DFT results

- NaAg2YBr6 (R3): r2SCAN+rVV10 ab-plane effective electron mass 0.36 mₑ, me* along c 0.40 mₑ
- TlIn2Br3 (P21/m): r2SCAN+rVV10 shifted to the HSE06 gap theoretical absorption edge offset above Eg 0.20 eV, threshold energy for direct absorption of 10 per micrometer 2.76 eV, direct-transition absorption coefficient α(589 nm) 0.00 per μm, ideal PCE at 0.5 μm absorber thickness (direct transitions only) 14.8 %